compound, space group, system, theory, remark, result
InGaAsBi, P-4m2, -, DFT-HSE06, -, formation energy -0.16 eV per atom
NbPt₃, Pm-3m, -, PET-OMat-S (machine-learned potential), -, shear modulus (Hill average) 79.18 GPa; Young's modulus (Hill average) 214.6 GPa; elastic constant C11 330.7 GPa; elastic constant C12 204.9 GPa; elastic constant C44 92.35 GPa; Poisson's ratio (Hill average) 0.355
NaAgTe, Cmme, -, PET-MAD-S 1.6+D3(BJ) (machine-learned potential), without LO-TO splitting, highest zone-center phonon frequency 208 cm⁻¹
PbZn₃Se₂Te₂, R3m, -, r2SCAN+rVV10, -, hole mass (harmonic mean over directions) 0.389 m_e
LaRh₂AsP, I4mm, -, WC, -, computed band gap 0.00 eV
In3PSb2, P3m1, -, DFT (LDA), -, formation energy -0.10 eV per atom
PbHg₃ZnTe₅, R3m, -, DFT (LDA), doubtful: the gap is so narrow that the bands may be inverted, mean electron effective mass 0.05 electron masses
PbSnSSe, R-3m, ε_biax = -1% in the (0001) plane, DFT-r2SCAN, -, lowest optical phonon at the zone centre (negative if imaginary) -37.47 cm⁻¹
YNi₂GeAs, I4mm, -, DFT-r2SCAN, -, formation energy -0.81 eV per atom
Rh2CuAl9, P-3m1, -, HSE12s, without LO-TO splitting, highest zone-center phonon frequency 403 cm⁻¹
Sc2AsSe, P63/mmc, on the lattice of Sc2AsTe, MN15-L, -, density of states within about 0.2 eV of the Fermi level 0.516 states/eV per atom
Ti₄C₂AsP, P-6m2, -, DFT-PBEsol, -, elastic constant C33 328.2 GPa; elastic constant C44 167.4 GPa; Poisson's ratio (Hill average) 0.302; longitudinal speed of sound in a polycrystal 7.569 km/s; transverse speed of sound in a polycrystal 4.030 km/s; elastic Debye temperature 576.6 K
scheelite lutetium niobate, -, ε_biax = +1% in the (001) plane, HSE06+BSE, doubtful, binding energy of the lowest direct exciton 0.808 eV; energy of the lowest bright exciton 4.905 eV; refractive index at 589 nm with excitons 2.241
BaMgW₂O₈, I-4m2, -, DFT-r2SCAN, doubtful, hole mass (harmonic mean over directions) 2.103 m_e
ordered Hf₀.₅Ti₀.₅PtW, Imm2, -, DFT-HSE06, -, elastic Debye temperature 296.6 K
V₂TiMoSi₄, Pmm2, -, DFT-PBEsol, -, bulk modulus 179 GPa